Simulation summary

compound & case & method & remark & result \\
\hline
hydroxylated monoclinic HfO2(-111), with 2.3 terminal OH and 2.3 bridging OH per nm² & band of the O-H stretch of OH bonded to Hf (one mode per cell) at the reacting site before the step O-H* + HfCl4 → O-HfCl3* + HCl, 1.3 nm² cell & r2SCAN+rVV10 & such values missed their lab check in r2SCAN+rVV10 & harmonic wavenumber 3811 1/cm; anharmonic frequency (Morse estimate) 3625 1/cm; ν̃_harm with H replaced by ²H 2774 1/cm \\
aqueous cleavage of the Si-N bond of SiH3-NHSiH3 (a cluster model of hydrogen-rich nitride or polysilazane) by F⁻ & 3 additional explicit water molecules, 1 M etchant, associative mechanism & PBE0-D3(BJ)/SMD//B3LYP-D4 & this method missed its lab check; rough, as its top isn't a saddle; ωB97M-V's Si-N barriers are far below those from measured etch rates & effective activation Gibbs energy at 25 °C (maximum rise above the lowest preceding minimum, reactants included) 76.1 kJ mol⁻¹; log10 of the pseudo-first-order Eyring rate constant per bond in s⁻¹ at 25 °C and 1 mol/L etchant -0.5 \\